crystal; space group; theory; result
Ti8PtAu3; P4/mmm; DFT-r2SCAN; states at Fermi level with spin-orbit coupling 0.42 per eV per atom
YMnCo; Imma; DFT-r2SCAN; "mean Bader charge (Y) 1.37 e; mean Bader charge (Mn) -0.35 e; mean Bader charge (Co) -1.02 e"